Computed values

| Formula | Symmetry | System | Theory | Remark | Result |
|---|---|---|---|---|---|
| hydroxylated monoclinic ZrO2(-111) surface (4.5 bridging OH/nm²) | - | surface Zr atom (bonded to 6 O, and to I of the adsorbate; 1.7 Å below the adsorbate-free surface's top heavy atom) beside reacted HI (split into I (on Zr) and H (on O)), surface coverage 0.75 nm⁻² | HSE06 ΔSCF on r2SCAN+rVV10 geometries | its lab check passed, but had no case like this; other products may be lower; less sure for a transition metal in a compound | Zr 3d5/2 binding energy shift relative to the substrate peak 0.04 eV |
| nickel monoaluminide (NiAl) | Pm-3m | vacancy-assisted Bi migration, starting from Bi_Ni + V_Ni, lowest-energy pair with Bi moved to the Al site | PBEsol on r2SCAN geometries | the same calculation in r2SCAN missed its lab check; may not be converged with the cell's size; an upper bound | Q at fixed vacancy concentration 1.74 eV |
| CuAu-ordered Ga0.5Al0.5As | P-4m2 | Pt at an interstitial site (Pt_i), alloy with ordered site occupancies | DFT-HSE06 | a lower state may be missing; a further charge may be stable; this method missed its lab check | highest stable charge state 1 e; lowest thermodynamically stable charge state 0.00 e |
| C_Si substitutional defect near the nitrided SiO2/4H-SiC(11-20) interface | - | in 4H-SiC, 3.7 Å from interface 1, site coordinated by 4 C | DFT-HSE06 | one site in one model; one charge is only metastable; this method missed its lab check | vertical -2-to--1 level measured from the valence band maximum of 4H-SiC 2.56 eV; lattice relaxation energy following the vertical -2 → -1 transition 0.84 eV; ΔQ = (Σ mi ΔR_i²)^½ between charge states -1 and -2 1.4 amu^½ Å |